amorphous oxide of Ga and Zn in the atomic ratio 1:1, Zn atom (with a share of the trapped electrons; neighbours O at 1.87, 2.13 and 2.18 Å; nearest metal Ga at 2.48 Å; 1.41 Å from the defect) at an O vacancy (charge 0; the missing O was bonded to 1 Ga and 2 Zn; nearest metals Zn at 1.4 Å, Ga at 1.7 Å, Zn at 1.9 Å, Ga at 3.1 Å and Ga at 3.4 Å) by HSE06 on r²SCAN geometries (remark: such values missed their lab check; a learned potential made the glass) → ⁶⁷Zn quadrupolar coupling constant C_Q -28.9 MHz, asymmetry parameter of the nuclear quadrupole interaction 0.62